DFT results

formula & case & method & remark & free surface segregation energy E_seg (bulk Cu substitutional reference, most stable site on either fracture surface, exothermic negative) [eV] \\
\hline
Al at the Σ11 (332)[1-10] symmetric tilt grain boundary in fcc Cu & one solute atom per 1.20 nm² & r²SCAN & not checked against measurements & -0.17 \\